First-principles data

| Compound | Symmetry | System | Functional | Result |
|---|---|---|---|---|
| BaNi3 | R-3m | (11-20) surface, 4.1 Å film | HSE | density of states within about 0.2 eV of the Fermi level 0.227 states/eV per atom; spin polarisation near the Fermi level 17.54 %; largest spin moment on one atom 1.047 μB |
| cubic Ca₆TiO₈ | Fm3̄m, cubic | - | GGA-PBEsol | calculated widest gap near the Fermi level 3.517 eV; calculated gap between filled and empty levels 3.517 eV |